First-principles data

At the RPBE//rev-vdW-DF2 level, the dissociation of adsorbed CH3CO into adsorbed CH2CO and H on Ir(211) (remark: not checked against measurements) shows a reaction energy (each species adsorbed separately) of 0.13 eV.

At the harmonic transition-state theory on optB88-vdW//rev-vdW-DF2 level, the reaction SiI3CH3* → SiI2CH3* + I* on Si-terminated TaSi2(10-12) (remark: the same calculation in rev-vdW-DF2 missed its lab check on barriers; the surface itself rearranges) shows a log10 of the backward rate constant in s⁻¹ (300 °C, per site at unit coverages) of -2.5.

At the ωB97X-D3(BJ) level, gaseous BBr2⁺ (singlet, cation of: boron dibromide) shows a zero-point energy of 0.136 eV.

According to transition-state theory on HSE06-D3(BJ)//r2SCAN+rVV10, the reaction N-H* + HfCp(OMe)3 → N-Hf(C5H5)(OMe)2* + MeOH (HfCp(OMe)3 = (cyclopentadienyl)trimethoxohafnium) at a full inhibitor layer of acetylacetone (enol) (bound by Hacac + NH2* → C5H7O2* + NH3; 3.4 per nm²), less one molecule per cell, on amorphous Si3N4 with 4.3 NH2 and 4.3 NH per nm² (1.16 nm² cell, gas at 10 Pa) (remark: not checked against measurements; its edge-sharing tetrahedra may be unusually reactive; one patch of a glass that a learned potential made; the slab has a lower form; with estimated vibrations) has a Arrhenius activation energy of the reaction from the adsorbed state (250 °C) of 1.80 eV, a log10 of the rate constant of the reaction from the adsorbed state in s⁻¹ (250 °C) of -4.3, a log10 of the reverse rate constant in s⁻¹ (250 °C) of 8.2 and a log10 of the reaction probability per collision (250 °C) of -20.8.

At the PBE0-D3(BJ)/SMD//B3LYP-D4 level, the aqueous cleavage of the Si-O bond of SiF-O at a corner of the cage Si4O6, whose other corners bear H (a cluster model of SiO2) by acid hydrolysis with H3O⁺ (3 further explicit waters, etchant at 1 mol/L, an alternative to the lowest path found, associative path) (remark: this method missed its lab check; probably too high, as the hydronium must stay beside the bond) shows a Gibbs energy barrier at 25 °C (largest rise from the reactants or any minimum reached first) of 60.4 kJ/mol.

According to GGA-PBEsol, a single Cu adatom on Mo(110) with Bi in a quarter of its top layer (remark: not checked against measurements; the added element's arrangement is assumed) has a hopping diffusion barrier in the easiest direction of 0.753 eV and a barrier for exchange with a surface atom of 1.300 eV.

At the LAK on r2SCAN geometries level, β-Ga2O3 (space group C2/m) doped with 6.3×10²⁰ cm⁻³ Mo substituting for 1.67% of the Ga (periodic array of neutral dopants, site beside 6 O, at the undoped r2SCAN lattice, no spin-orbit coupling) (remark: not checked against measurements) shows a theoretical mean energy of the second-lowest majority-spin Mo d level in the gap (above the valence band edge) of 2.55 eV, a theoretical bottom of the second-lowest majority-spin Mo d level in the gap (above the valence band edge) of 2.52 eV, a theoretical top of the second-lowest majority-spin Mo d level in the gap (above the valence band edge) of 2.59 eV, a filling of the second-lowest majority-spin Mo d level in the gap of 100 % and a share on Mo of the second-lowest majority-spin Mo d level in the gap of 79 %.

According to rev-vdW-DF2, N in place of one Ni atom 0.1 Å below the Ni/Si-terminated NiSi(010) surface (axes b < a < c, N relaxes off the site) has a height of N above the clean surface's top atoms of 0.45 Å, a displacement of N from the lattice site of 2.06 Å, a distance from N to the nearest Si of 1.70 Å, a Bader charge of N of -1.88 e and a largest displacement of a host atom of 0.17 Å.

According to r2SCAN-D4//ωB97X-D3(BJ), the gas-phase dissociative electron attachment e⁻ + Mg(NH2)(NEt2) → Mg(NH2) + NEt2⁻ (remark: not checked against measurements) has a thermochemical threshold energy at 0 K of 2.17 eV.

At the LC-ωPBE-D3(BJ)/SMD//B3LYP-D4 level, the aqueous cleavage of the Ti-O bond of Ti(OH)3-OSi(OH)3 (a cluster model of a silicate of Ti) by HF with H3O⁺ (3 further explicit waters, etchant at 1 mol/L, its parts already together, a path on which the metal first binds the new group) (remark: this method missed its lab check; the change with temperature is unreliable; the metal has fewer neighbors than in many solids, so may react far more easily than its film; the metal may hold too few waters; ωB97M-V's barriers on metals are below measured ones; forms with a further bridge, which can be much lower, were left out) shows a log10 of the Eyring rate per bond in s⁻¹ (80 °C, 1 mol/L of preassociated etchant) of 7.5.

According to r2SCAN molecular dynamics, one impact of a neutral 35 eV Ar atom on pristine ruthenium (0001) surface (incident along the normal, aimed at a point 0.1 Å from the middle of the widest gap between the top atoms, on a line that passes 1.46 Å from Ru at the top and 1.58 Å from Ru at the top, slab at 0 K) (remark: one trajectory, not a mean) has a kinetic energy of the atoms that stay (at the run's end, after 256 fs) of 3.53 eV, a gain in potential energy (at the run's end, after 256 fs) of 20.26 eV and an energy carried off by the damping that stands for the surrounding solid (at the run's end, after 256 fs) of 8.95 eV.

According to r²SCAN, ZrCo3B2 (No. 191) (r2SCAN structure) (remark: the lattice has imaginary phonons at 295 K in one or more functionals) has a product ρλ of resistivity and mean free path (constant mean free path, along a) of 22.8 ×10⁻¹⁶ Ω m², a product ρλ of resistivity and mean free path (constant mean free path, along c) of 5.03 ×10⁻¹⁶ Ω m² and a product ρλ of resistivity and mean free path (constant mean free path, from the conductivity's mean over directions) of 10.5 ×10⁻¹⁶ Ω m².